Simulation summary

Formula & Symmetry & Case & Functional & Remark & Result \\
\hline
orthorhombic Ir$_4$NbSn$_7$ & Amm2, no. 38 & intermediate pair & r²SCAN & doubtful & binding energy E$_b$ of the defect pair (negative for attraction) 0.197 eV \\
Pb2Sn4SSe5 & P1 & I substituting for Se (site 3 of 5), 1 in 10 & LDA & - & ΔE$_{sub}$ 0.40 eV \\
triclinic PtTeSe$_4$ & P$\bar{1}$, no. 2 & two-dimensional structure, 2-layer-thick film & optB88-vdW & - & E$_{vac}$ − E$_{CBM}$ 4.85 eV \\
orthorhombic V$_{12}$Ga$_3$Sn & Pmmm, no. 47 & neutral vanadium on the Ga site (site 1 of 2), relative to the pure elements, supercell of 32 atoms & r²SCAN & - & formation enthalpy 0.49 eV \\